First-principles data

[r²SCAN] α-Si3N4 (P31c), S on N's site, on the 6c site with 3 Si neighbours at a mean 1.73 Å (remark: this charge state isn't settled): nearest-neighbor S-Si distance (charge state -2) = 2.13 Å, displacement of S from the lattice site in charge state -2 = 1.81 Å, nearest-neighbor S-Si distance (charge state -3) = 2.25 Å, displacement of S from the lattice site in charge state -3 = 1.94 Å
[scalar-relativistic PBE0] Sb–Ta pair (neutral atoms, isolated), lowest state found, classical two-body scattering using the repulsive portion of V(R), COM collision energy (remark: not checked against measurements): σ_m at 100 eV = 5.64 Å², σ_m at 300 eV = 3.63 Å², σ_m at 1000 eV = 2.07 Å², σ_m at 3000 eV = 1.17 Å²
[ωB97M-V//ωB97X-D3(BJ)] gaseous InBr2I, name: dibromoiodoindium (remark: not checked against measurements): ionisation energy (vertical) = 9.99 eV, IE_ad = 9.70 eV, EA_ad = 2.44 eV
[HSE06] hexagonal lanthanum(III) oxide, vacancy-vacancy pair (V_{O}–V_{O}), charge -3, spin 3/2, on the O site with 4 La at a mean 2.39 Å and the O site with 4 La at a mean 2.39 Å, about C2h symmetry, nucleus: O with 4 La at 2.33 to 2.44 Å, 4.6 Å from the atom with the most spin, mean of 4 alike (remark: the ground state is unsure; the sign means little, as η is near 1): e²qQ/h for ¹⁷O = 0.70 MHz, asymmetry parameter η = 0.91
[RPBE ΔSCF on r2SCAN+rVV10 geometries] bare Ru(0001), C atom (in C2H6Ga; bonded to 3 H and Ga; one of 2 alike) of the adsorbed product of the step GaMe3 → GaMe2* + Me*, coverage 0.99 per nm² (remark: not checked against measurements; the product may have lower forms): C 1s core-level shift relative to C bonded to 3 H and Ga in gas-phase GaMe3, with the work function of the adsorbate-free surface added = -1.57 eV
[RPBE//rev-vdW-DF2] decomposition of surface-bound AlHCl2 to surface-bound AlHCl and chlorine adatom on Co(0001) (remark: this method puts whole depositions too far uphill; a bond is so stretched that an adsorbate may be little more than its pieces): reaction energy relative to isolated adsorbed species, without coadsorbate interactions = -0.11 eV
[r²SCAN] Hf0.5Zr0.5O2 (polar orthorhombic Pca2₁) doped with Al on 6.25% of the cation sublattice and charge-balanced by vacancies on 1.56% of O sites, no applied stress, one SQS realization with cell contents Hf15Zr15Al2O63: tr(ε^S)/3 (static, relative) = 25.8, ε_11^S (static, a = long axis) = 20.4, κ along b (static, fixed strain) = 26.8, κ along the polar axis c (static, fixed strain) = 30.2
[r²SCAN] ordered Hf0.5Zr0.5O2 (Pc), H-vacancy pair (H_{i}–V_{O}), polar o-phase, (001) planes stacked Hf/Zr/Hf/Zr, q = -1, O site with 2 × d(Hf–O) of 2.13–2.25 Å and 2 × d(Zr–O) of 2.13–2.26 Å (remark: such values missed their lab check): O 1s initial-state CLS (binding-energy scale, perfect-crystal reference) of one atom at a distance of 2.4 Å from the defect centre = -0.12 eV, initial-state O 1s BE shift vs. pristine bulk (one atom at 2.5 Å from the defect center, lower-valued of 2 distinct environments there) = -0.21 eV, O 1s BE shift vs. defect-free bulk in the initial-state approximation (single atom 2.5 Å from the defect centre, higher-valued of 2 environments at this distance) = -0.10 eV, O 1s initial-state CLS (binding-energy scale, perfect-crystal reference) of one atom at a distance of 2.7 Å from the defect centre = -0.21 eV, initial-state O 1s BE shift vs. pristine bulk (one atom at 2.8 Å from the defect center, lower-valued of 2 distinct environments there) = -0.06 eV, O 1s BE shift vs. defect-free bulk in the initial-state approximation (single atom 2.8 Å from the defect centre, higher-valued of 2 environments at this distance) = 0.04 eV
[r2SCAN on r2SCAN+rVV10 geometries] Sc substituting for Al paired with O substituting for N at the 180° domain wall on (10-10) in wurtzite AlN, zigzag IDB* with a defect of charge +1 per 93 Å² of wall, located at (0.333, 0.667, 0) and (0.333, 0.667, -0.5) in non-polar parent coordinates (remark: not checked against measurements; uncorrected for its images' field, which can attract the wall): defect–domain-wall binding energy (positive = attractive) = 0.050 eV, unsigned energy difference of the defect between the two domains = 0.291 eV
[RPBE on r2SCAN+rVV10 geometries] one Mo atom on free-standing monolayer h-BN with a six-atom hole (one ring) whose 6 rim atoms each carry one H (remark: the same calculation in r2SCAN+rVV10 missed its lab check; a lower state that displaces an atom of the sheet isn't counted): E_bind at the most favourable binding site, free-atom reference, positive when bound = -0.08 eV, energy of the most strongly bound site measured from the adatom state on the pristine sheet = -0.04 eV
[HSE06] baddeleyite-type hafnium dioxide, Mo at the Hf position, net charge -2, spin quantum number 1, approx. C1 local symmetry (remark: this charge is never the stable one): integrated spin density summed over all Hf sites = -0.08 electrons, integrated spin density summed over all Mo sites = 1.79 electrons, integrated spin density summed over all O sites = 0.28 electrons
[CCSD(T)//ωB97X-D3(BJ)] the gas-phase ion-pair formation e⁻ + SiFBrI2 → SiFI2⁺ + Br⁻ + e⁻ (remark: not checked against measurements): thermochemical onset at 0 K = 8.03 eV
[LDA] (Ca, Ti)-codoped w-AlN with Ca on 4.17% and Ti on 4.17% of cation sites, no applied stress, one SQS realization with cell contents Al44Ca2Ti2N48 (remark: the same calculation in r2SCAN+rVV10 missed its lab check): ε_∞,⊥ = 4.73, high-frequency dielectric constant parallel to the c axis = 4.98
[B2GP-PLYP-D3(BJ)//ωB97X-D3(BJ)] gaseous ZrCl(OEt), name: chloro(ethoxo)zirconium (remark: the singlet is spin-contaminated, so the true gap may differ much; a ground state's spin is unsure): electronic energy of the singlet state with respect to the triplet state = 0.10 eV
[PBEsol] wurtzite-type Al0.67Sc0.33N with yttrium substituted on 8.33% of the cation sites, film orientation (0001), +2% biaxial strain, Al28Sc16Y4N48 simulation cell, one quasi-random structure (remark: not checked against measurements): a lattice parameter = 3.400 Å, c-axis lattice parameter = 4.821 Å
[transition-state theory on PBE0-D3(BJ)] the gas-phase reaction Y(iPr)3 → YH(iPr)2 + propene (remark: not checked against measurements; the saddle lies below the separated products): log10 of the high-pressure-limit rate constant in s⁻¹ at 200 °C = 5.7, log10 of the high-pressure-limit rate constant in s⁻¹ at 300 °C = 7.0, log10 of the high-pressure-limit rate constant in s⁻¹ at 400 °C = 7.8